We ran DFT-PBEsol on Hf2NiSi2 [C2/m] and found that its elastic Debye temperature is 395.9 K.
When Ga4Al4P5As3 [Pmm2] (external pressure of 2 GPa) is calculated with PBEsol+D3(BJ), the median energy of the optical transitions is 4.415 eV.
When K2LiP [Cmcm] is calculated with B3LYP, the calculated smallest direct gap is 2.382 eV.
When MgB2GeO6 [R-3] (+4.5% shear strain between [1-100] and [0001]) is calculated with DFT-HSE06, the electron effective mass is 1.02 electron masses.
We ran DFT-PBEsol on Cs2Hg2Br2I3Cl [Pm] and found that its volume is 43.2 Å³ per atom.
We ran DFT (LDA) on WSi7C8 [P3m1] (remark: doubtful: it includes the strain energy of another functional's geometry) and found that its formation energy is -0.11 eV per atom.
When ZrPd6Ga [Amm2] is calculated with PET-OMat-S (machine-learned potential), the formation energy is -0.67 eV per atom.
We ran DFT-r2SCAN on FeCo4In5 [P4/mmm] and found that its magnetic moment is 0.58 μB per atom.
We ran DFT-PBEsol on copper(I) aluminate [C2] and found that its formation energy is -1.95 eV per atom.
We ran MACE-MPA-0 (machine-learned potential) on cadmium metaborate [I4/m] and found that its bulk modulus is 48 GPa.
We ran DFT-r2SCAN on CrV3P4 [Pm] (+2% isotropic strain within the (001) plane) (remark: doubtful) and found that its energy relative to the unstrained cell is 8.252 meV/atom.
When ScLuO3 [R-3c] (on the lattice of YLuO3) is calculated with DFT-HSE06, the calculated smallest direct gap is 4.301 eV.
When Rh2NiAl4 [R-3m] is calculated with DFT-HSE06, the volume is 14.1 Å³ per atom.
We ran DFT-r2SCAN on MoCr2C [Cmcm] (+1.5% uniaxial strain along [100]) and found that its volume is 10.5 Å³ per atom.
When Zr4Ni7Ge6 [Im-3m] is calculated with PET-OMat-S (machine-learned potential), the lowest optical phonon at the zone centre (negative if imaginary) is 50.42 cm⁻¹.
When VSn4 [I-42m] (under uniaxial strain of -1% in the [100] direction) is calculated with PET-OMat-S (machine-learned potential), the volume is 24.7 Å³ per atom.
We ran HISS on CoNi4Cu3 [P2/m] (+1% isotropic strain within the (001) plane) and found that its calculated band gap is 0.00 eV.
We ran DFT-r2SCAN on Fe4AlSi3 [P4/mmm] (-2.4% isotropic strain within the (100) plane) and found that its lattice constant c is 5.373 Å, its density is 6.917 g/cm³, its mean distance to the nearest neighbour is 2.314 Å, its shortest distance from Al to its first shell of neighbours is 2.346 Å, its longest distance from Al to its first shell of neighbours is 2.403 Å and its strain normal to the (100) plane is 1.482 %.
We ran HSE12 on Rh8Ge [I4/mmm] and found that its calculated band gap is 0.00 eV.
When ZnAl4As4Te [R3m] is calculated with SG4, the lowest optical phonon at the zone centre (negative if imaginary) is 36.29 cm⁻¹.
When D022 vanadium trialuminide (+1% isotropic strain within the (110) plane) is calculated with MACE-MPA-0 (machine-learned potential), the energy relative to the unstrained cell is 2.831 meV/atom and the mean in-plane stress, positive in tension is 3.130 GPa.
When RuAl2 [I4/mmm] (under uniaxial strain of +1% in the [110] direction) is calculated with AM05, the energy relative to the unstrained cell is 1.300 meV/atom and the uniaxial stress, positive in tension is 3.061 GPa.
We ran DFT-PBEsol on Pu2O2S [P-3m1] (+0.8% uniaxial strain along [0001]) and found that its magnetic moment is 2.00 μB per atom.
When fcc cobalt metal (FM configuration) is calculated with DFT-r2SCAN, the calculated band gap is 0.00 eV. As measured, Co (A1, Fm-3m) has a band gap of 0 eV (metallic, no gap).